Calculated properties

Task: estimate the r2SCAN+rVV10 result for tin(II) selenide (space group R3̄m, rhombohedral).
Answer: density 5.71 g/cm³ and cohesive energy 3.50 eV per atom
Measurements on SnSe (Pnma) find a cohesive energy of 619 kJ/mol (heats of formation). Measurements on SnSe (orthorhombic, Pnma) find a density of 6.18 g/cm³.

Task: estimate the DFT (r2SCAN) result for KBa5Hf4OsReO18 (space group P2/m).
Answer: density 8.36 g/cm³, energy relative to competing phases 43 meV per atom and cohesive energy 6.52 eV per atom

Q: What does DFT (r2SCAN) give for La₂₀Mn₈AgC₁₂Sb₇ (space group Fm3̄m, cubic)?
A: The density is 6.43 g/cm³, the energy relative to competing phases is 9 meV per atom, the cohesive energy is 5.20 eV per atom and the density of states at the Fermi energy is 0.55 per eV per atom.

Q: What does DFT (r2SCAN) give for ZrGaSi2 (space group Pmmn)?
A: The density is 5.25 g/cm³, the energy relative to competing phases is 59 meV per atom, the cohesive energy is 4.91 eV per atom and the density of states at the Fermi energy is 0.25 per eV per atom.

Q: What does DFT (r2SCAN) give for HfTaN3 (space group Pnma)?
A: The density is 11.70 g/cm³, the energy relative to competing phases is 49 meV per atom and the cohesive energy is 7.24 eV per atom.

Q: What does DFT (r2SCAN) give for Sr₇Ta₄V₂O₂₁ (space group P1, triclinic)?
A: The density is 6.76 g/cm³, the energy relative to competing phases is 21 meV per atom and the cohesive energy is 6.57 eV per atom.

Q: What does DFT (r2SCAN) give for Pa₂CrSi₂ (space group C2/c, monoclinic)?
A: The density is 9.69 g/cm³, the energy relative to competing phases is 5 meV per atom, the cohesive energy is 5.52 eV per atom and the density of states at the Fermi energy is 0.91 per eV per atom.

Task: estimate the DFT (r2SCAN) result for BaSn₂AsN (space group C2/c, monoclinic).
Answer: density 5.56 g/cm³, energy relative to competing phases 183 meV per atom and cohesive energy 3.62 eV per atom

Q: What does DFT (r2SCAN) give for NaBe₂Ni₇ScAl₁₂O₃₆ (space group P6̄, hexagonal)?
A: The density is 4.25 g/cm³, the energy relative to competing phases is 71 meV per atom and the cohesive energy is 5.60 eV per atom.

Task: estimate the DFT (r2SCAN) result for In2SbSe5 (space group C2/m).
Answer: density 5.77 g/cm³, energy relative to competing phases 22 meV per atom and cohesive energy 3.00 eV per atom

Task: estimate the DFT (r2SCAN) result for HfWO4 (space group P21/c).
Answer: density 10.11 g/cm³, energy relative to competing phases 24 meV per atom, cohesive energy 7.21 eV per atom and density of states at the Fermi energy 0.07 per eV per atom

Task: estimate the DFT (r2SCAN) result for Hf₅Fe₂Cu (space group P4/mmm, tetragonal).
Answer: density 12.57 g/cm³, energy relative to competing phases 77 meV per atom, cohesive energy 5.71 eV per atom and density of states at the Fermi energy 0.75 per eV per atom

Q: What does DFT (r2SCAN) give for CuSc₃O₅ (space group P2₁/m, monoclinic)?
A: The density is 4.46 g/cm³ and the cohesive energy is 6.58 eV per atom.

Q: What does r2SCAN+rVV10 give for Ge₂WSe₇ (space group I4/mcm, tetragonal)?
A: The density is 5.21 g/cm³, the energy relative to competing phases is 314 meV per atom, the cohesive energy is 3.59 eV per atom and the density of states at the Fermi energy is 0.21 per eV per atom.

Q: What does r2SCAN+rVV10 give for Si₃S₇ (space group P2₁/c, monoclinic)?
A: The density is 2.15 g/cm³, the energy relative to competing phases is 51 meV per atom and the cohesive energy is 4.23 eV per atom.

Q: What does DFT (r2SCAN) give for Sc₁₅Ru₁₆N₁₅ (space group P3, trigonal) (spin polarisation off)?
A: The density is 7.31 g/cm³, the cohesive energy is 6.29 eV per atom and the density of states at the Fermi energy is 0.457 per eV per atom.